With ωB97X-D3(BJ), we obtain for the gas-phase adduct of MoCl<sub>4</sub> with SiH<sub>3</sub>N(CH<sub>3</sub>)<sub>2</sub> preceding ligand exchange to Mo(N(CH<sub>3</sub>)<sub>2</sub>)Cl<sub>3</sub> and SiH<sub>3</sub>Cl (triplet spin state) a Mo-Cl distance (bond that the reaction breaks) of 2.26 Å, a Mo-Cl Mayer bond order (bond that the reaction breaks) of 1.03, a Si-N distance (bond that the reaction breaks) of 1.80 Å, a Si-N Mayer bond order (bond that the reaction breaks) of 0.82, a Mo-N distance (bond that the reaction forms) of 2.32 Å and a Mo-N Mayer bond order (bond that the reaction forms) of 0.35.

With ωB97X-D3(BJ), we obtain for the metathesis reaction MoI<sub>4</sub> + SiH<sub>2</sub>Cl<sub>2</sub> → MoClI<sub>3</sub> + SiH<sub>2</sub>ClI in the gas phase a Mo-Cl distance (new bond in the first product) of 2.22 Å, a Mo-Cl Mayer bond order (new bond in the first product) of 1.13, a Hirshfeld charge on the Mo in the first product of 0.41 e, a Si-I distance (new bond in the second product) of 2.41 Å, a Si-I Mayer bond order (new bond in the second product) of 1.18 and a Hirshfeld charge on the Si in the second product of 0.30 e.

Calculations on the gas-phase protolysis MoH2Cp2 + HCl → MoH2CpCl + CpH with ωB97X-D3(BJ) yield a Mo-Cl distance (new bond in the first product) of 2.25 Å, a Mo-Cl Mayer bond order (new bond in the first product) of 0.99, a Hirshfeld charge on the Mo in the first product of 0.41 e, a H-C distance (new bond in the second product) of 1.11 Å and a H-C Mayer bond order (new bond in the second product) of 0.92.

With ωB97X-D3(BJ), we obtain for gaseous MoCl⁻ (septet, anion of: molybdenum monochloride) (remark: a ground state's spin is unsure) a Mo-Cl distance of 2.497 Å.

Calculations on the reactant-side complex (gas-phase protolysis, MoOCl<sub>4</sub> + H<sub>2</sub>O<sub>2</sub> → MoO(OOH)Cl<sub>3</sub> + HCl) (singlet state) with ωB97X-D3(BJ) yield a Mo-Cl distance (bond that the reaction breaks) of 2.33 Å, a Mo-Cl Mayer bond order (bond that the reaction breaks) of 0.98, a H-O distance (bond that the reaction breaks) of 0.98 Å, a H-O Mayer bond order (bond that the reaction breaks) of 0.94, a Mo-O distance (bond that the reaction forms) of 2.48 Å and a Mo-O Mayer bond order (bond that the reaction forms) of 0.26.

Calculations on gaseous MoCl⁺ (quintet, cation of: molybdenum monochloride) with ωB97X-D3(BJ) yield a Mo-Cl distance of 2.210 Å.

Calculations on the bimolecular gas-phase exchange MoO2I2 + AlCl3 → MoO2ClI + AlCl2I with ωB97X-D3(BJ) yield a Mo-Cl distance (new bond in the first product) of 2.24 Å, a Mo-Cl Mayer bond order (new bond in the first product) of 1.00 and a Hirshfeld charge on the Mo in the first product of 0.82 e.

With ωB97X-D3(BJ), we obtain for the gas-phase reaction MoCl5 + SiH(NH2)3 → MoHCl4 + SiCl(NH2)3 (second reactant: a molecular model of a hydride on nitride; surface modeled: silicon nitride) a Mo-Cl distance (reacting bond in the first reactant) of 2.28 Å, a Mo-Cl Mayer bond order (reacting bond in the first reactant) of 1.13, a Hirshfeld charge on the Mo in the first reactant of 0.65 e, a Si-H distance (reacting bond in the second reactant) of 1.49 Å, a Si-H Mayer bond order (reacting bond in the second reactant) of 0.95 and a Hirshfeld charge on the Si in the second reactant of 0.42 e.

Calculations on the reactant complex of the gas-phase reaction MoCl5 + SiH(NH2)3 → MoHCl4 + SiCl(NH2)3 (doublet; second reactant: a molecular model of a hydride on nitride; surface modeled: silicon nitride) with ωB97X-D3(BJ) yield a Mo-Cl distance (bond that the reaction breaks) of 2.29 Å, a Mo-Cl Mayer bond order (bond that the reaction breaks) of 1.09, a Si-H distance (bond that the reaction breaks) of 1.47 Å, a Si-H Mayer bond order (bond that the reaction breaks) of 0.98, a Mo-H distance (bond that the reaction forms) of 3.74 Å and a Mo-H Mayer bond order (bond that the reaction forms) of 0.00.

With ωB97X-D3(BJ), we obtain for the saddle point of the gas-phase MoOCl<sub>4</sub> + Si(OCH<sub>3</sub>)(OSiH<sub>3</sub>)<sub>3</sub> → MoO(CH<sub>3</sub>O)Cl<sub>3</sub> + SiCl(OSiH<sub>3</sub>)<sub>3</sub> reaction (singlet path; second reactant: a molecular model of a methoxy group; surface modeled: silica) a Mo-Cl distance (breaking bond) of 2.63 Å, a Mo-Cl Mayer bond order (breaking bond) of 0.51, a Si-O distance (breaking bond) of 1.91 Å, a Si-O Mayer bond order (breaking bond) of 0.52, a Mo-O distance (forming bond) of 1.99 Å and a Mo-O Mayer bond order (forming bond) of 0.57.

Calculations on the transition state of the gas-phase reaction MoOCl4 + Si(OOH)(OSiH3)3 → MoO(OOSi(OSiH3)3)Cl3 + HCl (singlet path; second reactant: a molecular model of a hydroperoxide; surface modeled: silica) with ωB97X-D3(BJ) yield a Mo-Cl distance (breaking bond) of 2.77 Å, a Mo-Cl Mayer bond order (breaking bond) of 0.52, a H-O distance (breaking bond) of 1.25 Å, a H-O Mayer bond order (breaking bond) of 0.36, a Mo-O distance (forming bond) of 2.11 Å and a Mo-O Mayer bond order (forming bond) of 0.52.

With ωB97X-D3(BJ), we obtain for gas-phase ligand exchange between MoOCl<sub>4</sub> and SiH<sub>3</sub>N(CH<sub>3</sub>)<sub>2</sub> to form MoO(N(CH<sub>3</sub>)<sub>2</sub>)Cl<sub>3</sub> and SiH<sub>3</sub>Cl a Mo-Cl distance (reacting bond in the first reactant) of 2.27 Å, a Mo-Cl Mayer bond order (reacting bond in the first reactant) of 1.09, a Hirshfeld charge on the Mo in the first reactant of 0.82 e, a Si-N distance (reacting bond in the second reactant) of 1.72 Å, a Si-N Mayer bond order (reacting bond in the second reactant) of 1.11 and a Hirshfeld charge on the Si in the second reactant of 0.34 e.